Q: What does DFT (r2SCAN) give for Ca3PdAu8 [R3m]?
A: The formation enthalpy is -0.56 eV atom⁻¹.

Q: What does r2SCAN+rVV10 give for PuLa2Na3Te6 [C2/m]?
A: The formation enthalpy is -1.55 eV atom⁻¹.

Task: estimate the DFT (r2SCAN) result for PtY2La [Pnma].
Answer: formation enthalpy -0.72 eV atom⁻¹

Task: estimate the DFT (r2SCAN) result for GaAg3Sr3 [C2/m].
Answer: formation enthalpy -0.31 eV atom⁻¹